Computed values

With r2SCAN+D4, we obtain for ScAsTe in P4/nmm a G of 41 GPa and a Young modulus of 103 GPa.

Calculations on the (110) face of BGO (Bi4Ge3O12) with G₀W₀@r2SCAN, with the vacuum from r2SCAN yield a one-shot GW electron affinity at the most stable facet of 2.32 eV and a G0W0 ionization potential of the most stable surface of 7.95 eV.

With r2SCAN+rVV10, we obtain for a (0001)-oriented ZnTbPO surface in R-3m (atoms: as cut) (remark: 4f levels left out) an ionization energy (IE) calculated with a semilocal XC functional of 3.53 eV and an electron affinity at the semilocal level of 2.00 eV.

With DFT (PBEsol), we obtain for Ni6SiB2 in Immm an E_form of -0.42 eV per atom.

Calculations on the (114) surface of Dy5Zn3 in I4/mcm with DFT (r2SCAN) yield a work function φ of 3.30 eV.

Calculations on the (061) surface of NbMoB in Cmcm with DFT (r2SCAN) yield a surface energy σ of 3.33 J/m2.

With DFT (r2SCAN), we obtain for a (113)-oriented FeVZr surface in Amm2 a surface energy σ of 2.37 J/m2.

With DFT (r2SCAN), we obtain for Ta2NbS6 in Cmcm a largest site-resolved magnetic moment of 0.45 μ_B, a magnetization of 0.00 T, an absolute spin polarisation at the Fermi level of 0.00 % and a lowest energy among non-FM spin configurations, referenced to FM of -11 meV per magnetic atom.